{"compound": "Nb2Ni2Pt", "space_group": "P4/mbm, no. 127", "method": "r2SCAN meta-GGA", "field gradient Vzz (Pt) [×10²¹ V/m²]": 21.9, "field gradient's asymmetry (Pt)": 0.00}
{"compound": "Mn2FeSi", "space_group": "Pmmm, no. 47", "method": "r²SCAN + spin-orbit coupling", "orbital moments (spins along a, Fe) [μB]": 0.043, "orbital moments (spins along c, Fe) [μB]": 0.041}
{"compound": "monoclinic LaPO4", "system": "on the r2SCAN structure", "method": "HLE17", "computed band gap [eV]": 3.50, "measured": "band gap 8.7 eV"}
{"compound": "cubic InP(100)/chalcopyrite MgGeAs2(001) heterostructure", "method": "HSE06 hybrid DFT", "remark": "not checked against measurements", "valence offset (film less substrate) [eV]": -0.20, "conduction offset (film less substrate) [eV]": -0.33}
{"compound": "Sc3CuAu2Zn3", "space_group": "P-62m, no. 189", "method": "r2SCAN meta-GGA", "field gradient Vzz (Au) [×10²¹ V/m²]": 20.0, "field gradient's asymmetry (Au)": 0.00, "quadrupole coupling size (Au) [MHz]": 264, "highest NQR line (Au) [MHz]": 132}
{"compound": "1L PtSe2 contacted by Pb(111)", "method": "r²SCAN+rVV10", "change of vacuum level on adding the sheet [eV]": 0.948}
{"compound": "Pb(111)/fluorite-structured PbF2(110) stack", "method": "r²SCAN+rVV10", "spacing [Å]": 3.06}
{"compound": "Sr2AgAu", "space_group": "P2_1/m, no. 11", "system": "197Au Mössbauer parameters", "method": "r2SCAN meta-GGA", "quadrupole splitting (Au) [mm/s]": 1.40, "field gradient Vzz (Au) [×10²¹ V/m²]": 12.7, "field gradient's asymmetry (Au)": 0.49}
{"compound": "Hf2TiIn3", "space_group": "Cmmm, no. 65", "method": "r²SCAN + spin-orbit coupling", "magnetic anisotropy constant [MJ/m³]": 0.32, "magnetic anisotropy energy [meV per magnetic atom]": 0.25}
{"compound": "β-V2O5", "space_group": "P21/m", "method": "r²SCAN+rVV10 and r²SCAN", "hole polaron mass [m_e]": 7.5}
{"compound": "WPtAu", "space_group": "P4/nmm, no. 129", "method": "r2SCAN meta-GGA", "quadrupole coupling size (Au) [MHz]": 90.1, "highest NQR line (Au) [MHz]": 45.1}
{"compound": "MgS", "space_group": "F-43m", "system": "N on S's site, in the growth that favours it most", "method": "r²SCAN with HSE06 band edges", "remark": "further charges may be stable", "formation energy with Fermi level at valence band top (charge +2) [eV]": 1.63}
{"compound": "TiTaVIr", "space_group": "Pmmm, no. 47", "method": "r2SCAN meta-GGA", "field gradient Vzz (Ir) [×10²¹ V/m²]": 29.9, "field gradient's asymmetry (Ir)": 0.41, "quadrupole coupling size (Ir) [MHz]": 589, "highest NQR line (Ir) [MHz]": 303}
{"compound": "CoFeCr4S8", "space_group": "F-43m, no. 216", "method": "r2SCAN meta-GGA", "mean Bader basin volume (Co) [Å³]": 13.2, "mean Bader basin volume (Fe) [Å³]": 13.1, "mean Bader basin volume (Cr) [Å³]": 9.6, "mean Bader basin volume (S) [Å³]": 22.6}
{"compound": "CaV2Ir2", "space_group": "I4/mmm, no. 139", "method": "r2SCAN meta-GGA", "remark": "The state that began with all its spins parallel has lost its moments, and lies 22 meV per spin above this order in r2SCAN, which is far less than parallel spins do in the model. So its spins don't follow the model, and none of these values can be relied on", "Neel temperature [K]": 402, "Curie Weiss temperature [K]": -110, "fastest magnon speed [km/s]": 76}
{"compound": "WMo3Te2Se6", "space_group": "P3m1", "system": "electrons", "method": "r²SCAN + spin-orbit coupling", "remark": "The undoped crystal's own electrons and holes change the coefficient by 10 μV/K or more up to 10¹⁸ per cm³ at 600 K and up to 10¹⁹ at 900 K, and the second set's often at heavier doping and lower temperature too. Those values hang on the gap, and on giving electrons and holes the same relaxation time. r2SCAN usually makes a gap too narrow. HSE06 gives these bands a gap of 0.83 eV", "highest power factor over relaxation time (300 K) [×10¹⁰ W/(m K² s)]": 9.7, "highest power factor over relaxation time (600 K) [×10¹⁰ W/(m K² s)]": 29, "highest power factor over relaxation time (900 K) [×10¹⁰ W/(m K² s)]": 45}
{"compound": "Zr4Fe3Ru", "space_group": "P4/mmm, no. 123", "method": "r2SCAN meta-GGA", "remark": "With all its spins parallel, the crystal lies 14 meV per spin above this order in r2SCAN, which is far less than in the model. So its spins don't follow the model, and none of these values can be relied on", "Neel temperature [K]": 529, "mean field temperature [K]": 708, "Curie Weiss temperature [K]": 381, "magnon bandwidth [meV]": 383}
{"compound": "ordered CaZr0.5Ti0.5O3", "space_group": "P2_1/c, no. 14", "method": "r2SCAN meta-GGA", "electron polaron mass [m_e]": 2.3}
{"compound": "Mo6Co7 mu phase", "method": "r²SCAN + spin-orbit coupling", "magnetic anisotropy constant [MJ/m³]": -1.47, "magnetic anisotropy energy [meV per magnetic atom]": -0.22}
{"compound": "Zr3Ru2Au", "space_group": "P4/mmm, no. 123", "method": "r2SCAN meta-GGA", "field gradient Vzz (Au) [×10²¹ V/m²]": 0.69, "field gradient's asymmetry (Au)": 0.00, "quadrupole coupling size (Au) [MHz]": 9.07, "highest NQR line (Au) [MHz]": 4.53}
{"compound": "MnCu14Au", "space_group": "Amm2", "system": "197Au Mössbauer spectrum", "method": "r2SCAN meta-GGA", "quadrupole splitting (Au) [mm/s]": -0.33, "field gradient Vzz (Au) [×10²¹ V/m²]": -2.97, "field gradient's asymmetry (Au)": 0.47}
{"compound": "Cu2CrSe4", "space_group": "I-42m, no. 121", "method": "GW (G₀W₀@HSE06)", "computed band gap [eV]": 0.74}
{"compound": "non-crystalline In40O60", "system": "Cl_i center, mean over sites", "method": "HSE06 hybrid DFT", "remark": "this method missed its lab check; a learned potential made the glass; only 1 of 5 sites gave a value", "vertical level above valence band (charge 0 to +1) [eV]": -0.14, "vertical level below conduction band (charge 0 to +1) [eV]": 2.23}
{"compound": "Cs2Pb(NO3)2Cl2", "space_group": "I4_1/amd, no. 141", "system": "n-type conduction", "method": "HSE06 + spin-orbit coupling", "highest power factor over relaxation time (300 K) [×10¹⁰ W/(m K² s)]": 6.6, "highest power factor over relaxation time (600 K) [×10¹⁰ W/(m K² s)]": 12, "highest power factor over relaxation time (900 K) [×10¹⁰ W/(m K² s)]": 17}